Calculated properties

| crystal | space group | system | functional | result |
|---|---|---|---|---|
| (101) CuIr<sub>4</sub> surface | I4/m, no. 87 | film thickness 12.8 Å | HSEsol | calculated band gap 0.0 eV |
| AuSr<sub>2</sub>N | R3m, no. 160 | - | vdW-DF3-opt2 | mean electron effective mass 0.17 m_e |